Relaxed structures from a DFT study of a free-standing (-111) film of 6 cation layers cut from monoclinic (P21/c) Hf0.5Zr0.5O2; Hf and Zr in alternate planes, with 2 H2O taken up on each face, doped with 2 La for Hf and 1 O vacancy per 44 Å² cell

They can include metastable forms, forms that only their symmetry keeps from distorting, and reference structures, such as a clean host or a free molecule. Many lattices were held, and may come from another functional. Learned potentials proposed many of the starting structures, and made any amorphous part.

A film (8 H, 10 Hf, 2 La, 51 O and 12 Zr atoms), relaxed in r2SCAN+rVV10:
83
Lattice="6.7262 0 0 3.2387 6.5365 0 0 0 35.4" pbc="T T F"
H 1.578 0.758 7.006
H 5.052 0.204 7.221
H 3.823 1.18 7.241
O 4.833 1.144 7.302
O 2.234 1.195 7.556
H 8.386 3.494 7.795
O 8.453 4.345 8.256
O 5.553 3.621 8.82
O 0.147 0.089 8.98
Zr 3.628 4.51 9.351
Hf 5.38 1.588 9.464
O 3.425 2.466 9.474
Zr 2.066 0.909 9.63
O 7.264 6.505 9.636
Hf 7.043 4.515 9.944
O 7.332 2.34 10.232
O 5.136 5.451 10.522
O 2.296 4.612 10.839
O 5.164 1.866 11.487
O 2.356 1.167 11.89
O 6.853 4.283 12.07
Zr 7.108 2.063 12.389
O 0.192 0.026 12.563
Hf 5.364 5.699 12.677
Zr 8.84 5.013 12.85
O 4.081 4.104 12.924
Hf 3.865 2.085 13.077
O 7.328 6.43 13.412
O 1.891 3.008 13.624
O 5.801 2.187 13.975
O 5.149 6.081 14.672
O 9.097 5.291 15.05
O 3.622 1.873 15.227
Zr 7.11 6.204 15.561
O 6.919 4.159 15.657
Hf 2.131 3.277 15.819
Zr 5.608 2.613 15.977
O 7.571 1.708 16.12
Hf 3.859 6.218 16.256
O 4.096 4.027 16.56
O 5.381 0.602 16.779
O 5.805 6.291 17.143
O 1.908 3.704 17.807
O 5.861 2.898 18.201
O 3.621 6.013 18.399
Zr 3.873 3.808 18.717
O 3.682 1.76 18.807
Hf 5.615 0.893 18.975
Zr 2.381 0.201 19.129
O 7.581 5.853 19.273
Hf 7.352 3.834 19.404
O 0.867 1.638 19.688
O 5.388 4.741 19.932
O 2.567 3.879 20.293
O 5.414 1.302 20.982
O 2.636 0.506 21.331
O 7.108 3.621 21.563
Zr 7.4 1.396 21.787
O 3.684 5.912 21.953
Hf 5.624 5.046 22.163
Zr 2.37 4.365 22.3
O 4.35 3.459 22.474
Hf 4.105 1.434 22.592
O 7.616 5.821 22.821
O 2.132 2.307 23.033
O 6.146 1.541 23.516
H 6.402 2.424 23.893
O 5.43 5.52 24.128
O 2.478 4.571 24.428
O 3.804 1.199 24.685
Zr 7.378 5.521 24.989
O 7.011 3.465 25.079
Zr 2.225 2.508 25.23
La 4.009 5.506 26.004
O 1.16 1.266 26.334
La 5.575 2.053 26.324
O 8.601 6.334 26.425
O 3.518 3.217 26.582
O 6.251 5.301 26.946
H 6.66 5.999 27.469
H 6.718 4.029 27.966
H 7.676 2.833 28.283
O 6.765 3.132 28.394

A film (8 H, 10 Hf, 2 La, 51 O and 12 Zr atoms), relaxed in r2SCAN+rVV10:
83
Lattice="6.7262 0 0 3.2387 6.5365 0 0 0 36.1" pbc="T T F"
H 1.609 0.731 6.994
H 5.082 0.182 7.213
H 3.851 1.156 7.229
O 4.862 1.122 7.29
O 2.265 1.167 7.544
H 8.409 3.485 7.78
O 8.479 4.333 8.245
O 5.579 3.605 8.808
O 0.172 0.073 8.97
Zr 3.654 4.493 9.34
Hf 5.406 1.572 9.451
O 3.451 2.45 9.458
Zr 2.092 0.894 9.618
O 7.291 6.49 9.629
Hf 7.069 4.5 9.933
O 7.359 2.325 10.219
O 5.162 5.435 10.51
O 2.323 4.593 10.828
O 5.19 1.854 11.474
O 2.382 1.153 11.879
O 6.879 4.268 12.058
Zr 7.134 2.049 12.377
O 0.217 0.011 12.549
Hf 5.39 5.685 12.665
Zr 8.865 4.998 12.839
O 4.107 4.09 12.914
Hf 3.892 2.071 13.065
O 7.353 6.416 13.4
O 1.917 2.994 13.612
O 5.827 2.173 13.964
O 5.174 6.069 14.66
O 9.123 5.279 15.038
O 3.648 1.859 15.216
Zr 7.136 6.193 15.549
O 6.945 4.147 15.645
Hf 2.156 3.264 15.807
Zr 5.634 2.601 15.966
O 0.87 1.696 16.108
Hf 3.884 6.206 16.244
O 4.121 4.015 16.548
O 5.407 0.59 16.767
O 5.831 6.278 17.131
O 1.933 3.692 17.795
O 5.885 2.886 18.189
O 3.646 6 18.386
Zr 3.897 3.796 18.705
O 3.707 1.747 18.793
Hf 5.639 0.88 18.962
Zr 2.406 0.19 19.117
O 7.605 5.841 19.261
Hf 7.376 3.821 19.392
O 0.89 1.625 19.675
O 5.412 4.728 19.921
O 2.591 3.865 20.281
O 5.436 1.289 20.968
O 2.658 0.492 21.318
O 7.131 3.606 21.55
Zr 0.696 1.381 21.774
O 3.706 5.897 21.936
Hf 5.644 5.031 22.148
Zr 2.39 4.35 22.288
O 4.373 3.445 22.464
Hf 4.128 1.42 22.579
O 7.633 5.805 22.808
O 2.158 2.293 23.021
O 6.167 1.519 23.498
H 6.436 2.402 23.875
O 5.449 5.513 24.116
O 2.502 4.571 24.414
O 3.83 1.185 24.675
O 7.037 3.444 25.016
Zr 7.393 5.498 24.97
Zr 2.254 2.503 25.22
La 4.032 5.51 25.989
O 1.163 1.269 26.306
La 5.604 2.04 26.285
O 8.599 6.305 26.432
O 3.562 3.225 26.545
O 6.262 5.237 26.957
H 6.897 5.795 27.427
H 6.093 4.058 28.134
O 5.925 3.202 28.624
H 5.105 3.342 29.106

A film (8 H, 10 Hf, 2 La, 51 O and 12 Zr atoms), relaxed in r2SCAN+rVV10:
83
Lattice="6.7262 0 0 3.2387 6.5365 0 0 0 35.3" pbc="T T F"
H 1.53 0.816 6.992
H 5.004 0.255 7.205
H 3.778 1.234 7.227
O 4.787 1.195 7.288
O 2.186 1.251 7.542
H 8.343 3.537 7.784
O 8.408 4.389 8.245
O 5.507 3.667 8.808
O 0.101 0.136 8.966
Zr 3.582 4.555 9.339
Hf 5.335 1.634 9.451
O 3.38 2.512 9.463
O 3.979 0.015 9.619
Zr 2.021 0.957 9.615
Hf 6.997 4.562 9.931
O 7.287 2.387 10.22
O 5.091 5.498 10.509
O 8.976 4.659 10.826
O 5.118 1.911 11.475
O 2.31 1.215 11.878
O 6.807 4.33 12.057
Zr 7.062 2.11 12.378
O 0.146 0.073 12.552
Hf 5.319 5.746 12.664
Zr 8.794 5.059 12.838
O 4.036 4.15 12.91
Hf 3.82 2.132 13.064
O 7.282 6.477 13.399
O 1.846 3.055 13.612
O 5.755 2.235 13.963
O 5.103 6.128 14.66
O 9.051 5.339 15.037
O 3.576 1.92 15.216
Zr 7.064 6.252 15.548
O 6.873 4.207 15.644
Hf 2.084 3.324 15.808
Zr 5.561 2.66 15.966
O 7.525 1.755 16.108
Hf 3.812 6.265 16.244
O 4.05 4.075 16.548
O 5.335 0.651 16.767
O 5.76 6.336 17.131
O 8.587 3.758 17.794
O 5.815 2.948 18.187
O 3.575 6.061 18.385
Zr 3.829 3.858 18.707
O 3.636 1.809 18.793
Hf 5.57 0.943 18.96
Zr 2.335 0.247 19.115
O 7.536 5.906 19.268
Hf 7.304 3.888 19.39
O 7.549 1.688 19.667
O 5.344 4.791 19.92
O 2.521 3.924 20.281
O 5.376 1.366 20.968
O 2.574 0.561 21.32
O 7.054 3.654 21.547
Zr 7.363 1.477 21.763
O 3.646 5.959 21.942
Hf 5.566 5.08 22.184
Zr 2.319 4.411 22.289
O 4.325 3.481 22.475
Hf 4.037 1.467 22.555
O 7.547 5.853 22.788
O 2.082 2.38 23.01
O 6.115 1.358 23.541
H 6.225 0.401 23.672
O 5.378 5.549 24.147
O 2.493 4.718 24.383
O 3.751 1.256 24.627
Zr 7.343 5.595 24.999
O 7.07 3.596 25.144
Zr 2.188 2.593 25.206
La 5.566 2.15 26.127
La 3.986 5.561 26.087
O 1.136 1.325 26.272
O 8.588 6.428 26.394
O 3.495 3.274 26.545
O 6.239 5.448 26.969
H 6.707 6.122 27.475
H 6.614 4.097 27.927
H 7.535 2.872 28.238
O 6.623 3.179 28.308

A film (8 H, 10 Hf, 2 La, 51 O and 12 Zr atoms), relaxed in r2SCAN+rVV10:
83
Lattice="6.7262 0 0 3.2387 6.5365 0 0 0 35.4" pbc="T T F"
H 1.58 0.731 7.023
H 5.051 0.16 7.23
H 3.829 1.143 7.256
O 4.838 1.101 7.316
O 2.236 1.166 7.574
H 8.401 3.429 7.82
O 8.463 4.284 8.275
O 5.561 3.566 8.838
O 0.156 0.036 8.995
Zr 3.635 4.456 9.37
Hf 5.389 1.535 9.479
O 3.435 2.413 9.499
Zr 2.075 0.856 9.646
O 7.271 6.451 9.642
Hf 7.051 4.462 9.961
O 7.342 2.287 10.25
O 5.145 5.398 10.539
O 2.303 4.565 10.857
O 5.174 1.803 11.503
O 2.365 1.111 11.907
O 6.861 4.229 12.086
Zr 7.117 2.007 12.404
O 3.441 6.509 12.589
Hf 5.374 5.643 12.696
O 4.089 4.048 12.937
Zr 8.848 4.961 12.869
Hf 3.875 2.028 13.091
O 7.335 6.375 13.433
O 1.9 2.954 13.638
O 5.808 2.139 13.987
O 5.159 6.017 14.694
O 9.105 5.234 15.069
O 3.631 1.815 15.242
Zr 7.113 6.146 15.589
O 6.927 4.104 15.683
Hf 2.14 3.22 15.828
Zr 5.617 2.552 15.988
O 0.849 1.651 16.119
Hf 3.87 6.165 16.277
O 4.108 3.97 16.572
O 5.39 0.546 16.799
O 5.81 6.253 17.174
O 1.922 3.626 17.817
O 5.87 2.832 18.212
O 3.63 5.95 18.415
Zr 3.89 3.746 18.716
O 3.693 1.704 18.848
Hf 5.631 0.822 18.992
Zr 2.379 0.162 19.178
O 7.581 5.789 19.295
Hf 7.363 3.758 19.41
O 0.861 1.572 19.737
O 5.395 4.676 19.952
O 2.578 3.852 20.283
O 5.416 1.204 20.997
O 2.625 0.44 21.399
O 7.124 3.544 21.557
Zr 7.335 1.344 21.925
O 3.718 5.832 22.04
Hf 5.641 4.951 22.135
Zr 2.396 4.283 22.273
O 4.333 3.375 22.402
Hf 4.159 1.364 22.601
O 7.599 5.716 22.821
O 2.138 2.282 23.115
O 6.085 1.455 23.538
O 5.543 5.074 24.205
O 2.539 4.581 24.42
O 3.768 1.037 24.705
Zr 7.427 5.478 24.927
Zr 2.277 2.506 25.25
O 7.305 3.626 25.697
La 5.694 2.033 25.911
La 4.118 5.385 26.024
O 1.194 1.137 26.202
O 3.678 3.126 26.517
O 8.686 6.236 26.628
O 6.294 5.677 27.091
H 7.935 6.002 27.224
H 2.826 0.05 27.334
H 6.387 4.09 28.055
O 6.338 3.149 28.33
H 7.262 2.879 28.377

A film (8 H, 10 Hf, 2 La, 51 O and 12 Zr atoms), relaxed in r2SCAN+rVV10:
83
Lattice="6.7262 0 0 3.2387 6.5365 0 0 0 35.2" pbc="T T F"
H 1.586 0.746 6.987
H 5.059 0.184 7.201
H 3.833 1.164 7.222
O 4.843 1.125 7.283
O 2.242 1.182 7.538
H 8.399 3.466 7.783
O 8.464 4.318 8.244
O 5.563 3.597 8.805
O 0.157 0.064 8.962
Zr 3.638 4.485 9.339
Hf 5.39 1.564 9.445
O 3.435 2.441 9.46
Zr 2.076 0.885 9.61
O 7.273 6.48 9.613
Hf 7.053 4.492 9.929
O 7.343 2.315 10.215
O 5.146 5.427 10.507
O 2.305 4.59 10.826
O 5.173 1.836 11.469
O 2.365 1.141 11.873
O 6.861 4.257 12.054
Zr 7.118 2.036 12.369
O 0.202 0 12.551
Hf 5.373 5.672 12.664
Zr 8.847 4.99 12.839
O 4.09 4.077 12.912
Hf 3.875 2.056 13.058
O 7.334 6.403 13.4
O 1.9 2.982 13.605
O 5.81 2.16 13.955
O 5.157 6.055 14.662
O 9.103 5.267 15.037
O 3.631 1.845 15.211
O 6.924 4.133 15.637
Zr 7.11 6.178 15.557
Hf 2.138 3.252 15.794
Zr 5.617 2.583 15.953
O 0.85 1.682 16.096
Hf 3.869 6.195 16.245
O 4.105 4.001 16.535
O 5.389 0.576 16.768
O 5.811 6.27 17.146
O 1.914 3.678 17.779
O 5.866 2.868 18.173
O 3.626 5.984 18.383
Zr 3.888 3.78 18.677
O 3.687 1.734 18.794
Hf 5.626 0.858 18.954
Zr 2.372 0.195 19.149
O 7.585 5.827 19.287
Hf 7.353 3.793 19.373
O 0.854 1.609 19.7
O 5.39 4.711 19.913
O 2.576 3.854 20.246
O 5.405 1.286 20.957
O 2.629 0.486 21.365
O 7.112 3.602 21.524
Zr 7.325 1.39 21.887
O 3.703 5.876 21.924
Hf 5.636 5.01 22.122
Zr 2.384 4.347 22.208
O 4.34 3.434 22.423
Hf 4.159 1.41 22.56
O 7.607 5.766 22.805
O 2.135 2.34 23.035
O 6.096 1.449 23.52
O 5.481 5.317 24.157
O 2.564 4.602 24.366
O 3.717 1.134 24.664
Zr 7.441 5.548 24.935
Zr 2.305 2.65 25.12
O 7.239 3.578 25.427
La 5.622 2.037 25.93
La 4.087 5.461 25.979
O 3.675 3.232 26.443
O 8.72 6.332 26.37
O 1.352 1.352 26.55
H 2.078 0.913 27.032
O 6.26 5.716 26.988
H 7.074 6.05 27.393
H 6.369 4.164 27.873
H 7.278 2.961 28.193
O 6.354 3.236 28.213

A film (8 H, 10 Hf, 2 La, 51 O and 12 Zr atoms), relaxed in r2SCAN+rVV10:
83
Lattice="6.7262 0 0 3.2387 6.5365 0 0 0 35.2" pbc="T T F"
H 1.554 0.816 7.019
H 5.01 0.19 7.197
H 3.806 1.193 7.247
O 4.814 1.133 7.297
O 2.21 1.247 7.574
H 1.683 3.388 7.831
O 8.457 4.255 8.27
O 5.548 3.557 8.828
O 0.15 0.038 8.971
Zr 3.623 4.453 9.359
Hf 5.38 1.528 9.468
O 3.429 2.415 9.533
Zr 2.065 0.854 9.64
O 7.248 6.445 9.589
Hf 7.039 4.46 9.945
O 7.33 2.282 10.249
O 5.132 5.397 10.526
O 9.008 4.606 10.836
O 5.172 1.74 11.496
O 2.355 1.086 11.904
O 6.851 4.219 12.069
Zr 7.103 1.993 12.397
O 3.44 6.503 12.648
Hf 5.365 5.623 12.695
O 4.064 4.025 12.862
Zr 8.84 4.943 12.855
Hf 3.871 2.014 13.079
O 7.33 6.352 13.444
O 1.89 2.941 13.622
O 5.787 2.202 13.967
O 5.172 5.879 14.708
O 9.096 5.18 15.072
O 3.634 1.775 15.223
Zr 7.11 6.103 15.593
Hf 2.139 3.164 15.808
O 6.936 4.076 15.835
O 0.814 1.582 15.973
Zr 5.616 2.491 16.002
Hf 3.864 6.119 16.279
O 4.105 3.916 16.596
O 5.381 0.489 16.832
O 5.794 6.386 17.157
O 1.96 3.31 17.818
O 5.842 2.682 18.225
O 3.639 5.872 18.4
Zr 3.869 3.633 18.744
Hf 5.67 0.685 19.09
Zr 2.37 0.097 19.179
O 7.541 5.678 19.17
O 3.801 1.622 19.302
Hf 7.37 3.64 19.373
O 0.834 1.518 19.793
O 5.388 4.62 19.908
O 2.524 3.879 20.198
O 5.773 0.367 21.227
O 2.382 0.227 21.37
O 7.038 3.408 21.51
Zr 0.709 1.362 22.103
Zr 5.611 4.815 22.098
O 4.264 3.483 22.226
La 8.999 4.599 22.374
La 4.08 1.295 22.748
O 4.18 5.974 23.329
O 2.075 2.312 23.361
O 6.919 5.42 23.594
O 6.149 1.722 23.693
O 2.384 4.586 24.754
O 3.923 1.092 25.244
O 4.548 3.607 25.416
Hf 4.036 5.633 25.357
Hf 2.491 2.635 25.505
Zr 7.466 5.526 25.602
O 1.167 1.097 25.663
Zr 5.934 1.987 25.72
O 7.302 3.52 26.086
O 9.114 6.417 26.398
O 5.676 5.657 26.8
H 2.37 0.026 27.143
O 2.888 2.607 27.535
H 4.373 2.531 27.924
O 5.393 2.503 27.893
H 5.653 3.435 27.921
H 2.182 2.665 28.181

A film (8 H, 10 Hf, 2 La, 51 O and 12 Zr atoms), relaxed in r2SCAN+rVV10:
83
Lattice="6.7262 0 0 3.2387 6.5365 0 0 0 35.2" pbc="T T F"
H 1.598 0.865 6.984
H 5.057 0.244 7.163
H 3.853 1.246 7.209
O 4.862 1.187 7.259
O 2.256 1.295 7.538
H 1.725 3.452 7.79
O 8.502 4.316 8.232
O 5.594 3.614 8.793
O 0.195 0.095 8.939
Zr 3.668 4.511 9.324
Hf 5.425 1.585 9.432
O 3.474 2.472 9.495
Zr 2.111 0.912 9.604
O 7.295 6.502 9.555
Hf 7.084 4.517 9.911
O 7.376 2.34 10.213
O 5.178 5.454 10.492
O 2.328 4.659 10.802
O 5.217 1.798 11.461
O 2.401 1.143 11.868
O 6.897 4.275 12.035
Zr 7.151 2.049 12.36
O 0.246 0.022 12.607
Hf 5.411 5.679 12.661
O 4.111 4.081 12.834
Zr 8.886 5.001 12.822
Hf 3.916 2.067 13.043
O 7.375 6.406 13.41
O 1.936 2.996 13.587
O 5.836 2.251 13.931
O 5.215 5.948 14.672
O 9.139 5.241 15.037
O 3.679 1.825 15.186
Zr 7.149 6.159 15.566
Hf 2.191 3.221 15.767
O 6.986 4.13 15.785
O 0.867 1.643 15.951
Zr 5.669 2.549 15.957
Hf 3.906 6.177 16.246
O 4.163 3.972 16.533
O 5.431 0.557 16.792
O 5.82 6.414 17.129
O 2.029 3.389 17.78
O 5.903 2.776 18.209
O 3.669 5.894 18.365
Zr 3.959 3.687 18.677
Hf 5.665 0.726 19.039
O 7.568 5.683 19.044
O 3.802 1.652 19.097
Zr 2.403 0.128 19.158
Hf 7.479 3.688 19.335
O 0.836 1.516 19.724
O 5.393 4.675 19.979
O 2.669 3.886 20.184
O 5.475 0.447 21.163
O 2.643 0.288 21.401
O 7.312 3.67 21.467
Zr 5.799 4.813 22.104
La 7.392 1.455 22.184
O 4.747 3.097 22.316
La 2.557 4.631 22.337
Zr 4.11 1.177 22.71
O 2.47 2.333 23.347
O 7.253 5.624 23.321
O 4.539 5.68 23.575
O 5.844 0.959 23.835
O 2.44 4.571 24.699
O 6.909 3.395 24.976
O 3.73 0.983 25.199
Hf 2.36 2.581 25.392
Zr 7.458 5.431 25.444
Hf 3.985 5.609 25.525
Zr 5.701 1.888 25.667
O 1.063 1.083 25.809
O 4.222 3.409 26.006
O 8.985 6.359 26.477
O 5.734 5.407 26.726
O 8.267 3.733 27.103
H 5.626 4.527 27.117
H 7.148 2.918 27.696
H 2.154 4.13 27.729
O 6.28 2.378 27.844
H 6.549 1.53 28.216

A film (8 H, 10 Hf, 2 La, 51 O and 12 Zr atoms), relaxed in r2SCAN+rVV10:
83
Lattice="6.7262 0 0 3.2387 6.5365 0 0 0 34.9" pbc="T T F"
H 1.607 0.831 7.02
H 5.067 0.21 7.2
H 3.862 1.211 7.249
O 4.87 1.152 7.301
O 2.264 1.26 7.576
H 1.736 3.411 7.832
O 8.511 4.276 8.275
O 5.602 3.575 8.834
O 0.203 0.056 8.978
Zr 3.677 4.471 9.365
Hf 5.434 1.547 9.473
O 3.482 2.433 9.535
Zr 2.12 0.873 9.642
O 7.303 6.464 9.594
Hf 7.093 4.479 9.951
O 7.385 2.301 10.254
O 5.187 5.417 10.531
O 2.336 4.623 10.843
O 5.226 1.76 11.501
O 2.409 1.105 11.907
O 6.905 4.238 12.075
Zr 7.159 2.011 12.4
O 3.493 6.522 12.65
Hf 5.419 5.641 12.7
O 4.118 4.044 12.871
Zr 8.892 4.963 12.863
Hf 3.923 2.031 13.084
O 7.383 6.37 13.451
O 1.944 2.959 13.628
O 5.843 2.218 13.97
O 5.224 5.906 14.712
O 9.147 5.203 15.079
O 3.687 1.791 15.227
Zr 7.157 6.124 15.604
Hf 2.197 3.184 15.815
O 6.995 4.096 15.829
O 0.873 1.606 15.986
Zr 5.676 2.515 15.996
Hf 3.917 6.14 16.283
O 4.168 3.935 16.58
O 5.44 0.521 16.833
O 5.831 6.391 17.165
O 2.033 3.345 17.828
O 5.911 2.736 18.245
O 3.685 5.862 18.403
Zr 3.965 3.652 18.727
Hf 5.686 0.695 19.063
O 7.582 5.653 19.079
Zr 2.414 0.093 19.195
O 3.818 1.62 19.17
Hf 7.479 3.655 19.389
O 0.843 1.486 19.781
O 5.418 4.638 20.006
O 2.663 3.863 20.224
O 5.509 0.396 21.193
O 2.638 0.24 21.419
O 7.305 3.628 21.541
Zr 5.798 4.797 22.159
La 7.412 1.407 22.272
O 4.693 3.108 22.27
La 2.549 4.577 22.394
Zr 4.148 1.163 22.633
O 2.518 2.215 23.433
O 7.221 5.653 23.401
O 4.494 5.659 23.596
O 5.757 1.011 23.878
O 2.432 4.494 24.717
O 6.889 3.359 25.023
Hf 2.377 2.512 25.473
Zr 7.461 5.347 25.519
O 3.73 0.924 25.553
Hf 3.981 5.508 25.579
Zr 5.702 1.826 25.781
O 1.04 1.031 25.882
O 4.238 3.4 26.016
O 9.022 6.248 26.51
O 5.716 5.416 26.838
O 8.316 3.676 27.148
H 5.779 6.324 27.172
H 7.059 2.999 27.773
H 2.196 4.103 27.761
O 6.127 2.611 27.88
H 5.569 3.404 27.876

A film (8 H, 10 Hf, 2 La, 51 O and 12 Zr atoms), relaxed in r2SCAN+rVV10:
83
Lattice="6.7262 0 0 3.2387 6.5365 0 0 0 35" pbc="T T F"
H 1.702 0.618 6.993
H 5.183 0.138 7.228
H 3.928 1.083 7.23
O 4.941 1.074 7.295
O 2.358 1.057 7.54
H 8.462 3.51 7.752
O 8.544 4.346 8.234
O 5.648 3.603 8.8
O 0.241 0.056 8.977
Zr 3.726 4.481 9.331
Hf 5.473 1.562 9.442
O 3.516 2.431 9.413
Zr 2.161 0.878 9.621
O 7.37 6.479 9.662
Hf 7.136 4.488 9.93
O 7.424 2.314 10.202
O 5.23 5.419 10.526
O 2.401 4.548 10.82
O 5.249 1.875 11.462
O 2.446 1.155 11.871
O 6.942 4.261 12.051
Zr 7.196 2.046 12.368
O 0.292 0 12.526
Hf 5.462 5.684 12.675
Zr 8.914 5.008 12.815
O 4.191 4.096 12.983
Hf 3.965 2.053 13.067
O 7.398 6.415 13.385
O 1.98 2.991 13.595
O 5.91 2.109 13.956
O 5.263 6.202 14.716
O 9.139 5.29 14.942
O 3.694 1.874 15.225
O 6.969 4.139 15.543
Zr 7.189 6.167 15.631
Hf 2.218 3.287 15.745
Zr 5.645 2.64 15.954
Hf 3.834 6.224 16.122
O 1.004 1.766 16.336
O 4.21 4.124 16.409
O 5.518 0.617 16.528
O 8.776 4.228 17.568
O 6.481 6.201 17.616
O 5.484 2.761 18.102
O 3.851 6.094 18.158
Zr 3.833 3.961 18.675
La 5.318 0.525 19.001
O 3.127 2.1 19.096
La 7.288 3.659 19.226
Zr 2.124 0.352 19.301
O 7.314 1.455 19.94
O 5.324 4.867 19.964
O 2.448 4.726 20.21
O 5.231 1.132 21.212
O 2.54 0.436 21.409
O 7.068 3.611 21.669
Zr 7.136 1.413 22.088
O 4.132 3.445 22.188
Hf 5.529 4.988 22.193
Zr 2.263 4.38 22.319
O 3.626 5.959 22.398
Hf 3.953 1.429 22.718
O 7.461 5.773 23.023
O 2.047 2.321 23.182
O 5.822 1.826 23.618
O 5.343 5.131 24.223
O 2.457 4.495 24.521
O 3.727 1.093 24.855
Zr 7.277 5.433 25.148
O 0.911 0.935 25.393
Hf 2.271 2.513 25.421
O 7.117 3.456 25.629
Zr 5.678 1.85 25.669
Hf 3.972 5.442 25.653
O 4.14 3.353 26.139
O 8.802 6.336 26.259
O 5.762 5.684 26.789
H 2.541 0.043 27.186
O 2.163 1.949 27.444
H 7.316 2.066 27.856
O 6.308 2.167 27.865
H 2.821 2.368 28.007
H 6.163 3.114 28.001

A film (8 H, 10 Hf, 2 La, 51 O and 12 Zr atoms), relaxed in r2SCAN+rVV10:
83
Lattice="6.7262 0 0 3.2387 6.5365 0 0 0 35" pbc="T T F"
H 1.729 0.64 6.993
H 5.203 0.122 7.212
H 3.96 1.083 7.229
O 4.973 1.059 7.29
O 2.384 1.081 7.542
H 1.789 3.447 7.768
O 8.588 4.293 8.236
O 5.688 3.564 8.801
O 0.284 0.02 8.971
Zr 3.766 4.445 9.331
Hf 5.514 1.525 9.443
O 3.56 2.397 9.434
Zr 2.203 0.843 9.621
O 7.406 6.44 9.642
Hf 7.178 4.449 9.929
O 7.464 2.275 10.204
O 5.272 5.383 10.525
O 2.439 4.522 10.819
O 5.292 1.822 11.465
O 2.488 1.112 11.872
O 6.983 4.219 12.05
Zr 7.237 2.002 12.368
O 3.574 6.494 12.534
Hf 5.504 5.642 12.675
Zr 8.955 4.966 12.816
O 4.233 4.052 12.977
Hf 4.007 2.01 13.067
O 7.44 6.372 13.386
O 2.022 2.948 13.595
O 5.951 2.069 13.956
O 5.307 6.156 14.717
O 9.183 5.247 14.943
O 3.738 1.83 15.225
O 7.014 4.096 15.545
Zr 7.234 6.124 15.631
Hf 2.262 3.244 15.745
Zr 5.69 2.597 15.954
Hf 3.878 6.18 16.122
O 1.048 1.722 16.333
O 4.255 4.08 16.409
O 5.563 0.575 16.528
O 2.095 4.186 17.568
O 6.527 6.158 17.617
O 5.53 2.719 18.102
O 3.896 6.053 18.158
Zr 3.879 3.919 18.674
La 5.363 0.483 19.001
O 3.173 2.058 19.094
La 7.333 3.619 19.225
Zr 2.169 0.311 19.3
O 7.359 1.414 19.939
O 5.369 4.826 19.964
O 2.493 4.685 20.209
O 5.277 1.091 21.211
O 2.587 0.396 21.408
O 7.114 3.57 21.667
Zr 7.182 1.372 22.086
O 4.178 3.404 22.186
Hf 5.575 4.948 22.192
Zr 2.31 4.339 22.316
O 3.672 5.918 22.395
Hf 3.999 1.389 22.717
O 7.508 5.734 23.022
O 2.094 2.281 23.18
O 5.869 1.787 23.617
O 5.389 5.094 24.222
O 2.504 4.457 24.519
O 3.774 1.056 24.854
Zr 7.324 5.397 25.146
O 0.957 0.897 25.391
Hf 2.318 2.476 25.419
O 7.164 3.419 25.628
Zr 5.725 1.814 25.668
Hf 4.018 5.405 25.651
O 4.186 3.316 26.138
O 8.848 6.299 26.257
O 5.808 5.648 26.787
H 2.587 0.007 27.184
O 2.211 1.911 27.443
H 7.364 2.027 27.856
O 6.356 2.127 27.866
H 2.869 2.33 28.005
H 6.209 3.073 28.007

A film (8 H, 10 Hf, 2 La, 51 O and 12 Zr atoms), relaxed in r2SCAN+rVV10:
83
Lattice="6.7262 0 0 3.2387 6.5365 0 0 0 35" pbc="T T F"
H 1.646 1.035 6.995
H 5.045 0.319 7.099
O 4.889 1.265 7.23
H 3.878 1.358 7.208
O 2.296 1.452 7.568
H 1.83 3.391 7.863
O 8.575 4.276 8.279
O 5.623 3.62 8.813
O 0.268 0.097 8.921
Hf 5.487 1.578 9.403
Zr 3.709 4.517 9.384
O 7.313 6.501 9.451
Zr 2.172 0.913 9.618
O 3.539 2.483 9.618
Hf 7.125 4.528 9.918
O 7.426 2.347 10.198
O 5.23 5.468 10.537
O 9.054 4.797 10.823
O 5.321 1.606 11.438
O 2.418 1.11 11.891
O 6.929 4.219 12.033
Zr 7.216 2.003 12.345
O 4.083 3.998 12.652
Hf 5.429 5.588 12.73
Zr 8.885 4.986 12.86
O 3.57 6.51 12.862
Hf 4.031 2.015 12.978
O 7.326 6.381 13.398
O 1.919 2.997 13.656
O 5.936 2.27 13.852
O 5.24 5.248 14.82
O 3.862 2.001 15.108
O 9.06 5.11 15.12
Zr 2.32 3.086 15.766
La 7.106 6.344 15.835
O 1.347 1.318 15.968
La 5.859 2.932 16.055
Zr 3.841 6.011 16.369
O 3.843 3.881 16.875
O 5.693 0.694 16.95
O 7.964 3.732 17.485
O 5.627 5.695 17.474
O 5.658 2.824 18.528
O 3.463 5.87 18.635
O 3.478 1.639 18.665
Zr 3.838 3.756 18.924
Hf 5.523 0.807 19.084
Zr 2.234 0.154 19.287
Hf 7.213 3.803 19.433
O 7.47 5.817 19.471
O 7.461 1.579 19.815
O 5.284 4.69 20.117
O 2.401 3.735 20.321
O 5.241 1.294 21.08
O 2.484 0.449 21.468
O 6.997 3.581 21.66
Zr 7.202 1.387 21.982
O 3.521 5.869 22.063
Hf 5.499 4.977 22.224
Zr 2.225 4.297 22.371
O 4.17 3.426 22.482
Hf 3.975 1.398 22.681
O 7.453 5.734 23.001
O 2.015 2.284 23.195
O 5.892 1.576 23.576
O 5.273 5.357 24.22
O 2.459 4.539 24.531
O 3.731 1.131 24.838
Zr 7.266 5.478 25.137
Hf 2.281 2.544 25.415
O 7.071 3.484 25.457
O 0.926 0.982 25.552
Zr 5.691 1.867 25.621
Hf 3.955 5.478 25.702
O 4.169 3.39 26.094
O 8.775 6.355 26.267
O 5.784 5.655 26.825
H 5.832 6.526 27.256
O 2.138 2.199 27.467
O 6.272 2.313 27.807
H 7.283 2.259 27.835
H 6.069 3.255 27.898
H 2.802 2.639 28.005
